Calculated properties

A surface Ga atom (bonded to 3 O, and to O of the adsorbate; 1.1 Å below the adsorbate-free surface's top heavy atom) beside the adsorbed product of the step O-GaMe2* + H2O → O-GaMe(OH)* + CH4 (earlier: GaMe3 binds at O-H and loses Me as CH4) on amorphous InGaZnO4 bearing 6.9 OH groups per square nanometer (coverage 0.86 per nm²) was studied in r2SCAN+rVV10 (remark: one small patch, and a learned potential made the glass; the surface is metastable, as it has a lower form; the product may have lower forms), where its length of the shortest gallium–oxygen bond equals 1.81 Å, its longest Ga-O bond distance equals 1.87 Å and its d(Ga–O_ads) equals 1.91 Å.